First-principles data

## clean Si0.5Ge0.5(100)-p(2×2) surface with buckled dimers, one impact of a neutral 25 eV Ar atom, incidence: normal, impact parameters: 0.68 Å (Ge, 4.4 Å deep) and 1.25 Å (Si, 5.8 Å deep), slab temperature: 0 K, depth origin: topmost host atom, positive downward
r²SCAN molecular dynamics results
remark: one trajectory, not a mean
E_k(slab) after 425.2 fs: 3.40 eV
E_k(slab) after 467.2 fs: 3.36 eV

## reaction between adsorbed cyclo[C(C(C)(CH))CHCHC(CH2)CHCH] and adsorbed O that yields adsorbed cyclo[C(C(C)2)CHCHC(CH2)CHCH] and OH on Ru(0001)
optB88-vdW//rev-vdW-DF2 results
remark: the same calculation in rev-vdW-DF2 missed its lab check
E_act vs. separately adsorbed reactants: 1.63 eV

## gas-phase DEA reaction RhBr2 + e⁻ → RhBr⁻ + Br
PBE0-D3(BJ)//ωB97X-D3(BJ) results
remark: not checked against measurements
0 K thermochemical threshold energy: 1.12 eV

## polar orthorhombic (Pca21) Hf0.5Zr0.5O2 with Ge on 3.12% of the cation sites and uncompensated vacancies on 3.12% of the O sites, stress-free, one quasi-random Zr16Hf15GeO62 cell, uniform polarization reversal with oxygen crossing the cation planes, through Pbcm
PBEsol results
remark: not checked against measurements
polarisation switching barrier: 135.9 meV per formula unit
total energy change on polarization reversal with the dopant configuration frozen: 15.0 meV per formula unit
P_sp (half the switching charge along c): 66.2 μC cm⁻²

## rutile TiO2/SiO2 (001) superlattice, single-domain P21/c phase at 0 K, repeating sequence of 2 and 1 cation layers, strain clamped at the stress-free state, undistorted rutile axes with a ≤ b
r²SCAN+rVV10 with PBEsol's Born charges and ε∞ results
remark: this method missed its lab check; undoped rutile TiO2 comes out much too soft
isotropic average of the static dielectric tensor: 59.0
zero-frequency relative permittivity along the layer normal: 52.7
static relative permittivity along the a axis: 61.5
b-axis static dielectric constant: 62.8
zero-frequency relative permittivity for E ∥ c: 52.7

## Ti in place of Al at the 180° domain wall on (10-10) in wurtzite AlN, the zigzag inversion boundary IDB*, charge +1, one defect per 93 Å² of wall
PBEsol on r²SCAN+rVV10 geometries results
remark: not checked against measurements; uncorrected for its images' field, which can attract the wall
domain-wall binding energy of the defect (positive = bound): 0.071 eV
magnitude of the defect energy difference between the two domains: 0.000 eV

## rutile-phase TiO2 containing 4 F in place of O and 1 vacant Ti site per 16 formula units, lowest-energy arrangement identified, unstressed, P1, a ≤ b in the ideal rutile setting, single-domain constant-strain response at 0 K
r²SCAN+rVV10 with PBEsol's Born charges and ε∞ results
remark: this method missed its lab check; the cell is polar, so this may be a frozen ferroelectric's response; undoped rutile TiO2 comes out much too soft
lowest principal value of the static dielectric constant κ: 146
intermediate principal static dielectric constant: 162
static dielectric constant ε_s (largest principal component): 239

## bixbyite In2O3 (Ia-3), Zn on In's site next to interstitial H, charge 0, C1 symmetry
r2SCAN results
bond length r(H–O) in the defect centre: 1.007 Å
H...O separation between the hydrogen of the defect and the closest acceptor it points towards: 1.626 Å
net μ_spin: 0 Bohr magnetons